Relaxed structures from a DFT study of interstitial O near the interface of GeO2 on Ge(001)

They can include metastable forms and reference structures, such as a clean host or a free molecule. Learned potentials proposed many of the starting structures, and made any amorphous part.

A periodic cell (Ge124H6O64, charge -1, net moment 1 μB), relaxed in r2SCAN:
194
Lattice="11.3532 0 0 0 11.3532 0 0.4811 -0.3806 28.5721" pbc="T T T"
O 4.987 4.812 0.104
H 4.338 9.262 0.053
O 5.748 0.566 0.569
O 3.138 2.822 0.805
O 8.556 8.211 0.768
H 11.107 5.41 0.987
Ge 7.177 1.357 1.304
Ge 2.004 7.421 1.262
Ge 9.742 9.453 1.301
Ge 1.953 1.641 1.437
Ge 4.253 4.02 1.512
Ge 10.152 4.344 1.52
Ge 3.837 9.146 1.477
Ge 7.434 7.103 1.661
Ge 0.181 8.388 2.645
Ge 8.586 11.182 2.629
Ge 0.163 2.744 2.743
Ge 2.919 5.63 2.742
Ge 3.053 11.174 2.678
Ge 5.895 2.784 2.826
Ge 5.719 8.357 2.843
Ge 8.729 5.591 3.019
Ge 4.464 1.251 4.146
Ge 10.054 1.255 4.074
Ge 1.514 9.885 4.125
Ge 1.534 4.189 4.185
Ge 7.174 9.855 4.158
Ge 7.243 4.166 4.308
Ge 4.386 6.904 4.263
Ge 10.202 7.046 4.257
Ge 3.014 2.732 5.519
Ge 8.704 2.694 5.582
Ge 2.958 8.434 5.553
Ge 8.671 8.466 5.556
Ge 0.112 11.265 5.57
Ge 5.84 11.258 5.638
Ge 0.195 5.589 5.672
Ge 5.808 5.552 5.704
Ge 1.565 1.339 6.959
Ge 7.266 1.321 7.027
Ge 10.096 4.147 7.019
Ge 1.601 7.026 7.046
Ge 7.268 7.033 7.005
Ge 4.401 9.821 7.008
Ge 10.061 9.861 7.026
Ge 4.38 4.111 7.056
Ge 2.985 -0.079 8.381
Ge 5.848 2.732 8.442
Ge 0.186 2.752 8.422
Ge 8.677 5.601 8.402
Ge 0.153 8.436 8.423
Ge 5.849 8.427 8.441
Ge 8.657 -0.081 8.455
Ge 3.015 5.609 8.453
Ge 4.412 1.305 9.831
Ge 10.093 1.343 9.832
Ge 7.259 4.195 9.822
Ge 10.088 7.011 9.843
Ge 1.603 9.845 9.815
Ge 1.584 4.192 9.855
Ge 4.453 7.001 9.883
Ge 7.25 9.851 9.891
Ge 11.508 -0.118 11.189
Ge 3.058 2.787 11.238
Ge 8.706 2.824 11.226
Ge 5.803 -0.086 11.291
Ge 5.863 5.563 11.296
Ge 11.508 5.612 11.266
Ge 8.693 8.427 11.299
Ge 3.041 8.467 11.263
Ge 1.415 1.498 12.498
Ge 7.242 1.412 12.583
Ge 1.623 7.022 12.638
Ge 10.026 4.281 12.714
Ge 7.241 7.012 12.715
Ge 10.171 9.837 12.695
Ge 4.456 4.151 12.752
Ge 4.433 9.837 12.781
Ge 8.668 -0.013 13.902
O 2.012 0.727 13.986
Ge 11.476 2.832 14.012
Ge 3.004 5.614 14.08
Ge 0.3 8.407 14.137
Ge 5.9 2.715 14.171
Ge 8.657 5.678 14.169
Ge 5.823 8.385 14.166
Ge 3.277 11.012 14.616
Ge 7.391 9.853 15.334
Ge 10.151 1.26 15.351
Ge 1.677 4.086 15.444
Ge 10.242 6.963 15.543
Ge 7.321 4.168 15.577
Ge 4.334 6.993 15.627
Ge 4.732 1.245 15.818
Ge 1.638 9.626 15.886
Ge 9.261 8.943 16.567
Ge 10.983 10.774 16.73
Ge 9.037 2.892 16.777
Ge 3.388 3.016 16.916
Ge 11.432 5.257 16.852
Ge 5.689 5.438 16.897
Ge 6.21 11.08 17.032
O 10.18 4.103 17.35
Ge 3.015 8.267 17.388
O 4.48 4.291 17.539
H 7.137 0.416 18.025
H 0.689 5.686 18.167
O 6.392 6.44 18.199
O 8.489 8.781 18.177
O 8.505 2.173 18.317
O 10.828 0.157 18.36
O 2.525 2.483 18.377
Ge 4.766 9.673 18.408
O 2.232 7.347 18.769
O 3.977 11.044 19.23
O 10.75 7.441 19.38
O 6.732 3.876 19.544
Ge 9.261 8.347 19.677
O 5.577 8.737 19.699
O 1.139 9.709 19.66
Ge 8.254 3.015 19.813
Ge 6.402 7.199 19.777
Ge 1.016 7.975 19.87
Ge 11.108 10.762 19.903
Ge 2.616 2.954 20.052
O 9.615 4.027 20.201
O 3.845 4.166 20.311
O 1.119 3.74 20.456
O 8.017 7.419 20.46
O 9.762 9.805 20.522
Ge 5.514 4.388 20.717
Ge 3.978 0.201 20.886
O 11.528 0.695 20.968
O 2.884 1.544 21.046
O 5.682 6.109 20.962
O 8.044 1.885 21.131
O 5.608 0.661 21.322
Ge 10.961 3.89 21.305
O 1.247 7.641 21.569
O 3.492 10.204 21.873
Ge 6.581 1.882 22.093
O 10.911 5.427 22.084
O 5.889 3.492 22.174
Ge 11.23 1.075 22.644
O 10.681 2.728 22.569
O 5.678 8.396 22.582
Ge 0.42 6.725 22.821
O 10.031 -0.016 23.233
Ge 4.404 9.478 23.167
O 3.378 2.834 23.594
O 10.43 7.548 23.634
O 1.28 0.949 23.68
O 6.985 1.497 23.729
O 7.691 6.409 23.707
Ge 6.103 7.163 23.78
O 1.695 6.22 23.911
H 3.906 3.531 24.003
O 4.663 6.124 23.96
O 3.211 8.605 24.096
O 5.002 10.815 24.126
Ge 6.541 0.077 24.637
Ge 2.084 2.214 24.584
Ge 9.219 6.709 24.617
Ge 3.178 6.918 24.559
O 7.902 10.331 24.606
Ge 9.497 -0.291 24.884
O 0.945 3.504 24.857
O 10.009 5.214 25.074
O 6.015 8.224 25.185
O 10.451 9.771 25.54
H 9.466 0.962 25.733
O 2.797 1.507 26.013
Ge 11.202 4.279 25.959
O 8.719 7.611 26.044
O 6.392 0.66 26.279
O 3.082 6.682 26.285
O 1.671 10.19 26.447
Ge 7.076 8.002 26.545
O 10.338 2.981 26.771
O 11.796 7.706 26.82
Ge 11.508 9.422 26.859
Ge 2.633 0.138 27.072
O 0.826 5.079 27.172
O 6.366 6.601 27.294
Ge 1.703 6.605 27.407
O 4.172 10.74 27.435
O 6.909 9.459 27.497
Ge 5.909 10.923 27.55
O 8.093 4.35 27.634
Ge 9.323 3.214 28.2
Ge 6.929 5.399 28.448
O 10.804 9.881 28.397
O 1.759 0.643 28.497
O 8.56 1.644 28.496

A periodic cell (Ge124H6O64, charge -1, net moment 1 μB), relaxed in r2SCAN:
194
Lattice="11.3532 0 0 0 11.3532 0 0.4811 -0.3806 28.5721" pbc="T T T"
O 5.011 4.807 0.102
H 4.362 9.273 0.051
O 5.781 0.557 0.565
O 3.162 2.818 0.813
O 8.577 8.214 0.773
H 11.136 5.405 0.994
Ge 7.207 1.356 1.297
Ge 2.031 7.419 1.253
Ge 9.764 9.455 1.301
Ge 1.978 1.638 1.45
Ge 4.279 4.018 1.513
Ge 10.177 4.338 1.517
Ge 3.861 9.149 1.474
Ge 7.456 7.103 1.664
Ge 0.208 8.388 2.638
Ge 8.613 11.187 2.63
Ge 2.946 5.634 2.739
Ge 3.082 11.171 2.69
Ge 0.188 2.747 2.751
Ge 5.929 2.787 2.817
Ge 5.742 8.362 2.844
Ge 8.756 5.589 3.017
Ge 4.508 1.256 4.143
Ge 10.078 1.257 4.08
Ge 1.537 9.878 4.13
Ge 1.562 4.197 4.186
Ge 7.198 9.864 4.157
Ge 7.268 4.168 4.309
Ge 4.406 6.909 4.264
Ge 10.231 7.048 4.252
Ge 3.059 2.74 5.505
Ge 8.701 8.476 5.546
Ge 8.728 2.698 5.587
Ge 2.978 8.43 5.567
Ge 0.137 11.264 5.573
Ge 5.876 11.27 5.648
Ge 0.224 5.598 5.675
Ge 5.832 5.559 5.702
Ge 1.613 1.345 6.931
Ge 10.123 4.153 7.014
Ge 7.291 7.053 6.99
Ge 4.417 9.839 7.003
Ge 10.086 9.859 7.032
Ge 7.307 1.326 7.051
Ge 4.412 4.118 7.06
Ge 1.626 7.019 7.073
Ge 3 -0.069 8.386
Ge 0.249 2.761 8.385
Ge 8.701 5.623 8.383
Ge 0.175 8.441 8.44
Ge 5.871 8.453 8.423
Ge 8.71 -0.074 8.482
Ge 5.876 2.741 8.451
Ge 3.045 5.596 8.48
Ge 4.42 1.323 9.834
Ge 10.221 1.34 9.816
Ge 7.299 4.221 9.808
Ge 1.615 9.86 9.837
Ge 1.604 4.164 9.883
Ge 4.48 7.036 9.87
Ge 10.1 7.013 9.851
Ge 7.253 9.873 9.891
Ge 8.848 2.863 11.119
Ge 0.225 -0.099 11.281
Ge 5.811 -0.051 11.292
Ge 3.035 2.73 11.293
Ge 5.881 5.599 11.269
Ge 11.539 5.616 11.266
Ge 8.685 8.439 11.281
Ge 3.073 8.501 11.265
Ge 7.359 1.492 12.409
Ge 1.621 7.062 12.629
Ge 1.646 1.278 12.742
Ge 4.423 4.214 12.687
Ge 10.138 4.218 12.726
Ge 7.252 7.031 12.714
Ge 10.125 9.852 12.692
Ge 4.397 9.909 12.806
Ge 8.614 0.038 13.869
Ge 6.132 2.962 13.905
Ge 0.237 2.732 14.072
Ge 2.986 5.643 14.072
Ge 8.726 5.693 14.139
Ge 11.58 8.405 14.113
Ge 5.796 8.419 14.153
Ge 2.927 -0.137 14.343
O 5.635 1.51 14.802
Ge 10.078 1.286 15.346
Ge 7.3 9.936 15.32
Ge 1.654 4.157 15.482
Ge 7.321 4.305 15.559
Ge 10.202 7.006 15.57
Ge 4.279 7.053 15.618
Ge 1.498 9.759 15.733
Ge 4.37 1.021 15.967
Ge 9.152 8.982 16.554
Ge 8.957 2.925 16.732
Ge 10.867 10.804 16.728
Ge 3.347 3.075 16.94
Ge 11.371 5.286 16.889
Ge 5.647 5.504 16.899
Ge 6.025 10.967 17.09
O 10.145 4.083 17.319
Ge 2.901 8.382 17.273
O 4.53 4.27 17.544
H 6.846 0.509 18.014
H 0.59 5.624 18.245
O 6.37 6.423 18.249
O 8.364 8.829 18.162
O 8.435 2.158 18.254
O 10.817 0.203 18.357
O 2.482 2.547 18.405
Ge 4.654 9.592 18.474
O 2.047 7.398 18.568
O 10.629 7.488 19.328
O 3.877 10.993 19.265
O 6.737 3.857 19.563
Ge 9.161 8.415 19.655
O 1.076 9.715 19.667
Ge 8.245 2.963 19.78
Ge 6.333 7.173 19.831
Ge 0.916 7.978 19.782
O 5.351 8.615 19.785
Ge 11.066 10.794 19.898
Ge 2.609 2.971 20.089
O 9.637 3.936 20.157
O 3.859 4.166 20.324
O 7.937 7.506 20.485
O 9.688 9.867 20.49
O 1.14 3.768 20.562
Ge 5.528 4.343 20.75
Ge 3.939 0.181 20.909
O 11.514 0.71 20.975
O 5.717 6.053 21.043
O 2.882 1.551 21.063
O 8.039 1.81 21.08
O 5.594 0.597 21.305
Ge 10.932 3.861 21.323
O 1.206 7.553 21.454
O 3.445 10.213 21.927
Ge 6.592 1.805 22.066
O 10.818 5.406 22.084
O 5.893 3.409 22.183
O 10.636 2.709 22.596
O 5.657 8.388 22.582
Ge 11.211 1.064 22.657
Ge 0.386 6.702 22.759
O 10.03 -0.052 23.233
Ge 4.385 9.462 23.185
O 3.382 2.813 23.599
O 10.422 7.548 23.595
O 1.264 0.951 23.692
O 7.027 1.419 23.693
O 7.683 6.395 23.686
O 1.677 6.208 23.836
Ge 6.089 7.138 23.762
O 4.648 6.097 23.932
H 3.925 3.496 24.012
O 3.193 8.578 24.105
O 5.004 10.787 24.149
Ge 3.155 6.881 24.523
Ge 6.556 0.031 24.636
Ge 2.079 2.214 24.588
Ge 9.216 6.706 24.586
O 7.912 10.276 24.622
O 0.96 3.524 24.848
Ge 9.503 -0.329 24.887
O 10.012 5.218 25.057
O 5.999 8.187 25.177
O 10.482 9.749 25.533
H 9.462 0.925 25.734
Ge 11.199 4.281 25.946
O 2.782 1.518 26.027
O 8.719 7.605 26.016
O 3.061 6.611 26.244
O 6.416 0.65 26.267
Ge 7.078 7.991 26.525
O 1.693 10.188 26.457
O 10.341 2.974 26.749
O 0.465 7.701 26.828
Ge 11.532 9.415 26.863
Ge 2.644 0.144 27.084
O 0.801 5.074 27.182
O 6.381 6.596 27.298
Ge 1.712 6.582 27.402
O 4.19 10.758 27.441
O 6.911 9.448 27.477
Ge 5.929 10.923 27.545
O 8.118 4.352 27.637
Ge 9.347 3.211 28.193
O 10.816 9.882 28.392
O 1.776 0.636 28.516
O 8.584 1.64 28.485
Ge 6.951 5.398 28.451

A periodic cell (Ge124H6O64, charge -1, net moment 1 μB), relaxed in r2SCAN:
194
Lattice="11.3532 0 0 0 11.3532 0 0.4811 -0.3806 28.5721" pbc="T T T"
H 4.343 9.272 0.045
O 5.006 4.806 0.097
O 5.762 0.56 0.572
O 3.17 2.806 0.796
O 8.575 8.204 0.76
H 11.127 5.404 0.983
Ge 7.194 1.352 1.301
Ge 2.021 7.422 1.262
Ge 9.757 9.446 1.3
Ge 1.98 1.634 1.435
Ge 4.274 4.012 1.505
Ge 10.174 4.338 1.517
Ge 3.855 9.149 1.472
Ge 7.452 7.097 1.655
Ge 0.196 8.383 2.648
Ge 8.605 11.178 2.625
Ge 0.198 2.743 2.735
Ge 2.94 5.625 2.734
Ge 3.07 11.167 2.688
Ge 5.916 2.782 2.823
Ge 5.74 8.357 2.833
Ge 8.749 5.587 3.016
Ge 10.096 1.243 4.05
Ge 1.53 9.874 4.133
Ge 4.491 1.247 4.151
Ge 1.557 4.189 4.187
Ge 7.192 9.851 4.158
Ge 7.266 4.159 4.305
Ge 4.405 6.906 4.253
Ge 10.222 7.036 4.263
Ge 3.036 2.728 5.522
Ge 8.761 2.689 5.542
Ge 2.977 8.424 5.557
Ge 8.69 8.461 5.56
Ge 0.126 11.253 5.576
Ge 5.868 11.256 5.645
Ge 0.22 5.585 5.683
Ge 5.829 5.558 5.69
Ge 1.58 1.334 6.957
Ge 7.367 1.301 6.988
Ge 4.417 4.112 7.045
Ge 10.117 4.132 7.019
Ge 7.282 7.032 7.005
Ge 4.406 9.827 7.008
Ge 10.085 9.839 7.043
Ge 1.631 7.013 7.064
Ge 5.978 2.752 8.342
Ge 3.006 -0.058 8.391
Ge 0.187 2.721 8.432
Ge 8.706 5.603 8.394
Ge 0.191 8.436 8.446
Ge 5.851 8.431 8.432
Ge 8.692 -0.105 8.488
Ge 3.03 5.574 8.473
Ge 4.547 1.356 9.691
Ge 7.298 4.205 9.823
Ge 1.613 9.871 9.85
Ge 10.123 1.318 9.89
Ge 1.565 4.158 9.873
Ge 4.458 7.01 9.879
Ge 10.102 7 9.853
Ge 7.227 9.846 9.907
Ge 3.297 2.906 11.082
Ge 8.708 2.799 11.242
Ge 5.755 -0.075 11.277
Ge 5.908 5.613 11.274
Ge 11.505 5.583 11.284
Ge 8.662 8.395 11.282
Ge 3.031 8.461 11.269
Ge 11.48 11.174 11.288
O 2.884 1.5 12.103
Ge 7.203 1.404 12.575
Ge 1.593 7.027 12.643
Ge 10.106 4.166 12.738
Ge 4.499 4.253 12.72
Ge 7.26 7.002 12.722
Ge 10.085 9.774 12.697
Ge 4.354 9.873 12.792
Ge 1.439 0.965 12.985
Ge 8.623 -0.028 13.895
Ge 5.828 2.719 14.132
Ge 11.573 2.719 14.106
Ge 2.987 5.631 14.075
Ge 5.791 8.394 14.128
Ge 11.567 8.368 14.146
Ge 8.668 5.598 14.153
Ge 2.941 11.084 14.467
Ge 7.31 9.87 15.327
Ge 10.077 1.239 15.381
Ge 1.659 4.142 15.492
Ge 7.262 4.143 15.562
Ge 10.154 6.948 15.572
Ge 4.303 7.023 15.62
Ge 4.495 1.26 15.669
Ge 1.527 9.64 15.863
Ge 9.155 8.939 16.583
Ge 8.966 2.877 16.784
Ge 10.881 10.748 16.753
Ge 6.022 -0.216 16.911
Ge 3.355 3.057 16.928
Ge 11.364 5.268 16.883
Ge 5.665 5.457 16.884
O 10.149 4.058 17.333
Ge 2.97 8.317 17.352
O 4.499 4.28 17.556
H 6.914 0.599 17.845
H 0.601 5.645 18.221
O 6.399 6.444 18.182
O 8.417 8.807 18.208
O 8.461 2.157 18.333
O 10.771 0.144 18.38
O 2.526 2.481 18.392
Ge 4.711 9.709 18.394
O 2.166 7.359 18.696
O 3.948 11.071 19.247
O 10.702 7.459 19.361
O 6.724 3.896 19.556
Ge 9.218 8.363 19.692
O 5.546 8.757 19.657
O 1.111 9.71 19.661
Ge 8.234 3.017 19.823
Ge 6.373 7.219 19.752
Ge 0.979 7.974 19.837
Ge 11.081 10.76 19.921
Ge 2.602 2.963 20.064
O 9.61 4.017 20.191
O 3.828 4.176 20.32
O 1.106 3.754 20.46
O 7.976 7.432 20.471
O 9.739 9.804 20.553
Ge 5.497 4.41 20.717
Ge 3.96 0.22 20.905
O 5.638 6.137 20.935
O 11.521 0.695 20.975
O 2.86 1.559 21.067
O 8.028 1.904 21.155
O 5.588 0.691 21.336
Ge 10.946 3.891 21.306
O 1.238 7.613 21.527
O 3.484 10.218 21.887
Ge 6.56 1.911 22.109
O 10.885 5.427 22.089
O 5.877 3.526 22.182
O 10.677 2.731 22.575
O 5.678 8.413 22.58
Ge 11.233 1.08 22.652
Ge 0.416 6.724 22.802
O 10.039 -0.013 23.244
Ge 4.403 9.489 23.174
O 3.391 2.837 23.6
O 10.437 7.556 23.624
O 1.286 0.961 23.685
O 6.964 1.524 23.744
O 7.695 6.42 23.695
Ge 6.107 7.174 23.771
O 4.667 6.132 23.945
O 1.698 6.226 23.887
H 3.912 3.543 24
O 3.21 8.61 24.098
O 5 10.823 24.139
Ge 3.18 6.919 24.545
Ge 6.538 0.092 24.643
Ge 2.092 2.225 24.588
Ge 9.225 6.716 24.606
O 7.9 10.347 24.601
Ge 9.497 -0.284 24.891
O 0.96 3.522 24.856
O 10.017 5.222 25.07
O 6.018 8.224 25.183
O 10.441 9.773 25.552
H 9.467 0.968 25.741
O 2.801 1.522 26.021
Ge 11.21 4.289 25.956
O 8.724 7.612 26.035
O 6.399 0.668 26.288
O 3.086 6.669 26.27
O 1.671 10.209 26.428
Ge 7.082 8.001 26.54
O 10.353 2.984 26.765
O 0.463 7.715 26.811
Ge 11.519 9.429 26.857
Ge 2.643 0.143 27.069
O 0.826 5.09 27.176
O 6.377 6.599 27.292
Ge 1.716 6.61 27.403
O 4.181 10.738 27.426
O 6.917 9.458 27.492
O 8.113 4.35 27.63
Ge 5.918 10.923 27.551
Ge 9.34 3.211 28.197
Ge 6.946 5.396 28.443
O 10.829 9.879 28.402
O 1.776 0.632 28.502
O 8.573 1.642 28.49

A periodic cell (Ge124H6O64, charge -2), relaxed in r2SCAN:
194
Lattice="11.3532 0 0 0 11.3532 0 0.4811 -0.3806 28.5721" pbc="T T T"
O 4.971 4.799 0.117
H 4.333 9.266 0.069
O 5.714 0.557 0.567
O 3.124 2.812 0.815
O 8.541 8.193 0.767
H 11.086 5.384 0.98
Ge 1.986 7.412 1.249
Ge 7.148 1.344 1.305
Ge 9.729 9.431 1.308
Ge 1.947 1.628 1.462
Ge 4.233 4.012 1.531
Ge 10.132 4.323 1.526
Ge 3.819 9.131 1.49
Ge 7.42 7.094 1.68
Ge 8.575 11.175 2.624
Ge 0.174 8.377 2.652
Ge 3.059 11.165 2.688
Ge 0.151 2.734 2.756
Ge 5.882 2.777 2.837
Ge 2.898 5.627 2.752
Ge 5.708 8.357 2.851
Ge 8.721 5.581 3.028
Ge 10.04 1.24 4.084
Ge 1.507 9.879 4.131
Ge 4.453 1.245 4.164
Ge 1.522 4.179 4.198
Ge 7.166 9.849 4.166
Ge 7.233 4.157 4.32
Ge 4.376 6.896 4.271
Ge 10.194 7.039 4.266
Ge 3.012 2.733 5.529
Ge 8.704 2.692 5.589
Ge 2.955 8.433 5.558
Ge 8.669 8.468 5.562
Ge 0.112 11.265 5.575
Ge 5.841 11.258 5.649
Ge 0.192 5.589 5.684
Ge 5.806 5.553 5.712
Ge 1.561 1.339 6.971
Ge 7.268 1.323 7.04
Ge 10.094 4.147 7.031
Ge 7.265 7.035 7.015
Ge 4.399 9.821 7.017
Ge 10.059 9.862 7.034
Ge 4.376 4.113 7.068
Ge 1.601 7.029 7.057
Ge 2.99 -0.07 8.388
Ge 0.194 2.76 8.432
Ge 8.684 5.614 8.41
Ge 0.162 8.449 8.431
Ge 8.666 -0.072 8.466
Ge 5.855 2.743 8.45
Ge 3.024 5.623 8.462
Ge 5.855 8.433 8.45
Ge 4.42 1.315 9.84
Ge 10.101 1.353 9.847
Ge 7.266 4.208 9.831
Ge 1.61 9.856 9.828
Ge 1.591 4.205 9.866
Ge 4.457 7.013 9.899
Ge 10.098 7.023 9.852
Ge 7.254 9.862 9.902
Ge 11.522 -0.1 11.201
Ge 3.072 2.805 11.244
Ge 8.724 2.849 11.234
Ge 5.818 -0.066 11.301
Ge 5.875 5.579 11.305
Ge 11.527 5.636 11.277
Ge 8.706 8.446 11.306
Ge 3.061 8.494 11.275
Ge 1.434 1.514 12.512
Ge 7.258 1.434 12.59
Ge 10.042 4.305 12.726
Ge 1.64 7.046 12.651
Ge 7.254 7.031 12.723
Ge 10.184 9.854 12.709
Ge 4.47 4.168 12.763
Ge 4.446 9.863 12.802
Ge 8.686 0.015 13.908
O 2.039 0.759 14.008
Ge 11.495 2.859 14.018
Ge 3.024 5.639 14.086
Ge 5.923 2.74 14.179
Ge 8.676 5.707 14.18
Ge 0.321 8.433 14.152
Ge 5.842 8.411 14.174
Ge 3.304 11.042 14.64
Ge 7.408 9.879 15.34
Ge 10.168 1.288 15.358
Ge 1.695 4.114 15.453
Ge 7.338 4.196 15.586
Ge 4.351 7.018 15.635
Ge 10.257 6.99 15.559
Ge 4.755 1.278 15.837
Ge 1.654 9.657 15.903
Ge 9.278 8.975 16.577
Ge 10.999 10.808 16.747
Ge 9.058 2.922 16.783
Ge 3.415 3.059 16.928
Ge 11.451 5.283 16.859
Ge 5.709 5.469 16.908
Ge 6.229 11.104 17.041
O 10.209 4.119 17.374
Ge 3.028 8.288 17.396
O 4.497 4.337 17.575
H 7.156 0.419 18.047
H 0.711 5.709 18.175
O 6.429 6.456 18.216
O 8.495 8.817 18.186
O 8.506 2.193 18.317
O 10.836 0.199 18.379
O 2.546 2.513 18.387
Ge 4.78 9.693 18.41
O 2.248 7.375 18.791
O 3.983 11.061 19.236
O 10.755 7.472 19.378
O 6.717 3.876 19.551
Ge 9.267 8.377 19.682
O 5.588 8.759 19.709
O 1.143 9.739 19.668
Ge 8.242 3.02 19.816
Ge 6.416 7.224 19.786
Ge 1.02 8.004 19.874
Ge 11.113 10.791 19.914
Ge 2.617 2.977 20.062
O 9.599 4.034 20.209
O 3.832 4.199 20.346
O 1.111 3.746 20.464
O 8.029 7.449 20.474
O 9.77 9.83 20.535
Ge 5.51 4.409 20.724
Ge 3.97 0.212 20.891
O 11.531 0.716 20.989
O 5.697 6.128 20.97
O 2.889 1.566 21.054
O 8.031 1.891 21.136
O 5.598 0.665 21.344
Ge 10.95 3.903 21.305
O 1.227 7.678 21.578
O 3.471 10.216 21.875
Ge 6.569 1.895 22.102
O 10.894 5.452 22.056
O 5.884 3.508 22.18
O 10.67 2.748 22.577
O 5.658 8.413 22.583
Ge 11.224 1.095 22.662
Ge 0.4 6.74 22.814
O 10.019 0.01 23.248
Ge 4.378 9.484 23.17
O 3.368 2.852 23.62
O 10.41 7.553 23.634
O 1.282 0.962 23.685
O 6.956 1.513 23.742
O 7.671 6.418 23.682
Ge 6.082 7.166 23.767
O 4.645 6.122 23.929
O 1.681 6.208 23.88
H 3.889 3.554 24.028
O 3.188 8.598 24.093
O 4.971 10.82 24.133
Ge 3.158 6.905 24.544
Ge 6.51 0.085 24.64
Ge 2.071 2.226 24.604
Ge 9.194 6.706 24.605
O 7.872 10.341 24.581
Ge 9.461 -0.279 24.889
O 0.912 3.501 24.855
O 9.969 5.195 25.032
O 5.99 8.206 25.186
O 10.393 9.773 25.55
H 9.415 0.97 25.742
Ge 11.151 4.268 25.946
O 2.776 1.531 26.041
O 8.69 7.591 26.039
O 6.365 0.656 26.284
O 3.058 6.629 26.259
O 1.617 10.242 26.409
Ge 7.05 7.986 26.549
O 0.453 7.714 26.72
O 10.288 2.969 26.754
Ge 11.488 9.418 26.84
Ge 2.607 0.144 27.082
O 0.754 5.085 27.155
O 6.34 6.594 27.311
Ge 1.668 6.595 27.385
O 4.143 10.718 27.402
O 6.895 9.458 27.479
O 8.07 4.351 27.637
Ge 5.878 10.91 27.55
Ge 9.294 3.206 28.203
O 10.814 9.838 28.398
O 1.749 0.624 28.52
O 8.52 1.638 28.49
Ge 6.909 5.393 28.468
